DFT results

ordered Cu2Hg0.6Zn0.4SnS4 (C2, No. 5)
functional: DFT-r2SCAN
energy above hull (E_hull): 8 meV per atom
cohesion energy: 3.43 eV atom⁻¹
theoretical density: 5.22 g cm⁻³
DFT+SOC formation energy: -0.459 eV atom⁻¹

Sc4NiIr2 (R-3m, No. 166)
functional: DFT-r2SCAN
mean imaginary dielectric constant ε₂ due to interband transitions at wavelengths of 800 to 2500 nm: 25

Rb2ThSnTe4 (P2/m, No. 10)
functional: r2SCAN+rVV10 shifted to the HSE06 gap
static refractive index n(0): 2.79
ε_∞: 7.77
RI at 589 nm: 3.48
double refraction at long wavelengths: 0.423
optical anisotropy Δn (589 nm): 1.092
photon energy at which the direct absorption coefficient reaches 1 μm⁻¹: 2.11 eV

Y3Mg4S8 (C2/m)
functional: DFT-r2SCAN
compression modulus: 77 GPa

CsFeUSe3 (Cmcm, No. 63)
functional: r2SCAN+rVV10
transport spin polarization: -100 %

BePtF6 (R-3, No. 148)
functional: DFT-r2SCAN
valence-band separation E_v1 − E_v2: 0.22 eV

Rb3TiCl6 (P-1)
functional: r2SCAN+U+rVV10
Ti–Cl nearest-neighbor distance: 2.39 Å
Rb–Cl nearest-neighbor distance: 3.12 Å

V3SBr4Cl3 (Cm, No. 8)
functional: r2SCAN+U+rVV10
enthalpy of formation: -1.2 eV atom⁻¹

ScPd7Sb2 (I4/mmm)
functional: DFT-r2SCAN
antimony 5p occupation number per atom: 3.3
antimony 5p band centre (filled states only, Fermi level at zero): -4.18 eV

ordered YPt2Ge0.5Si1.5 (P-4m2, No. 115)
functional: DFT-r2SCAN
imaginary dielectric function ε_2 (interband only) at 0.5 eV: 44
imaginary dielectric function ε_2 (interband only) at 0.75 eV: 26
imaginary dielectric function ε_2 (interband only) at 1 eV: 22
imaginary dielectric function ε_2 (interband only) at 1.25 eV: 24
imaginary dielectric function ε_2 (interband only) at 1.5 eV: 17
imaginary dielectric function ε_2 (interband only) at 2 eV: 12

C13H15N3S (Cc)
functional: r2SCAN+rVV10
sulfur 3p occupation number per atom: 3.9
sulfur 3p band centre (filled states only, valence band top at zero): -3.07 eV

KTi3Si2O(PO4)6 (P-31c)
functional: r2SCAN+U
Drude plasma frequency: 0.16 eV
square root of the mean-square Fermi velocity: 0.19 ×10⁵ m/s
interconnect figure of merit ρλ: 418 ×10⁻¹⁶ Ω m²
lowest free-carrier plasma energy: 0.09 eV
largest principal value of ω_p: 0.25 eV
ρλ along the most favorable axis: 206 ×10⁻¹⁶ Ω m²